Computed values

crystal; symmetry; system; functional; remark; result
monoclinic HfO2; -; (C_{O}–Ti_{Hf}) defect complex, charge +2, on the O site with 3 Hf at 2.04 to 2.14 Å, atom: C with 2 O at 1.48 to 1.50 Å, 1 Ti at 1.98 Å and 2 Hf at 2.40 to 2.76 Å, part of the defect; r2SCAN ΔSCF; such values missed their lab check; "C 1s binding energy minus that of interstitial carbon in charge state +4 -6.18 eV; C 1s initial-state CLS vs. C_i (q = +4) -5.18 eV; final-state screening term in ΔEB(C 1s) relative to C_i(q = +4) -1.00 eV"
bare Pt(111); -; "surface Pt atom (bonded to 9 Pt, and to Si of the adsorbate; 0.1 Å above the adsorbate-free surface's top heavy atom; one of 2 alike) beside the adsorbed product of the step SiH2Cl* → SiH2* + Cl* (earlier: SiH2Cl2 dissociates at its bond to Cl), coverage 0.94 per nm²"; r2SCAN on r2SCAN+rVV10 geometries; "the program warned about the relaxation's electronic state; the product may have lower forms"; "ground-state Bader charge of Pt -0.48 e; Bader atomic charge q(Pt) in the core-hole final state, hole charge counted -0.35 e"
SiC; F-43m; F_i at the 90° C-core Shockley partial, Burgers vector 1/6⟨112⟩, line along ⟨110⟩, glide plane (111), core structure: glide set, with the double-period reconstruction, one defect per 12.3 Å of line; DFT (r2SCAN); this method missed its lab check in Si; "defect–dislocation interaction energy, attraction counted as positive, Fermi energy 0.52 eV above the valence band edge 3.12 eV; defect–dislocation interaction energy, attraction counted as positive, Fermi energy 1.72 eV above the valence band edge 2.34 eV"
F-covered amorphous SiO2 (4.1 F atoms/nm²); -; ligand transfer F* + Ga(CH3)3 → CH3* + GaF(CH3)2, which hands CH3 to a top Si atom (originally bonded to 3 O and 1 F), 1.45 nm² cell; r2SCAN+rVV10; "one patch of a glass that a learned potential made; the surface is metastable, as it has a lower form"; "Bader charge of the reacting Si atom at the transition state 3.31 e; Bader charge of the reacting F atom at the transition state -0.86 e; Bader charge of the reacting Ga atom at the transition state 1.45 e; Bader charge of the reacting C atom at the transition state -0.69 e"
SiH3 adsorbed on Ir(211) precovered with 1.6 acac per nm²; -; 1.82 nm² cell, acac: acetylacetonate; r2SCAN+rVV10//rev-vdW-DF2; "the same calculation in rev-vdW-DF2 missed its lab check on clean surfaces; a bond is so stretched that an adsorbate may be little more than its pieces; the layer rearranges into a higher form than its reference, and a lower one may exist; an adsorbed state may be short-lived; the layer has a lower arrangement that the search missed; the search may have missed a lower arrangement of the layer"; formation energy relative to SiH4(g) and H2(g) -2.41 eV
gas-phase reaction MoO2(NH2)Br + NH3 → MoO2(NH2)2 + HBr; -; -; transition-state theory with Eckart tunneling on CCSD(T)//ωB97X-D3(BJ); "the same calculation in ωB97M-V missed its lab check on rates; its basis overbinds saddles with such heavy atoms, so the barrier is probably too low"; "common logarithm of the high-pressure limiting rate coefficient in cm³ molecule⁻¹ s⁻¹ at 100 °C -22.3; common logarithm of the high-pressure limiting rate coefficient in cm³ molecule⁻¹ s⁻¹ at 200 °C -20.4; common logarithm of the high-pressure limiting rate coefficient in cm³ molecule⁻¹ s⁻¹ at 300 °C -19.2; common logarithm of the high-pressure limiting rate coefficient in cm³ molecule⁻¹ s⁻¹ at 400 °C -18.3"
Co(0001) (clean surface); -; ordered monolayer of the alcohol C18H38O (R-OH → RO* + ½ H2, R = octadecyl), 3.81 molecules per nm², 1 per cell; BEEF-vdW on rev-vdW-DF2 geometries; not checked against measurements; "reaction energy per molecule relative to the uncoated surface and gas-phase molecules (negative = favorable) -1.76 eV; work function of the bare surface 5.13 eV"
GaP; F-43m; As on Ga's site at the Ga core of the 30° Shockley partial, Burgers vector 1/6⟨112⟩, line along ⟨110⟩, glide plane (111), core structure: glide set, with its core atoms paired along the line, one defect per 15.4 Å of line; HSE06 on r2SCAN geometries; the same calculation in r2SCAN missed its lab check in Si; defect–dislocation binding energy for q = 0, positive for attraction 1.26 eV